First-principles data

monoclinic K2SiO3 (potassium metasilicate) (space group No. 15) (in the K2CO3 lattice) was studied in GGA-PBE, where its mean electron effective mass equals 0.54 m_e.

NaCrO2 (space group C2/m) (-4.5% biaxial strain in the (001) plane) was studied in GGA-PBEsol, where its volume equals 9.4 Å³/atom.

Within PBE+D3(BJ), orthorhombic CsCdF2I (space group No. 47) (in the CsPbF2I lattice) is found to have a hole mass (harmonic mean over directions) of 1.444 m_e.

monoclinic SnGe3Se3Te (space group No. 6) was studied in HSE, where its computed band gap equals 0.90 eV.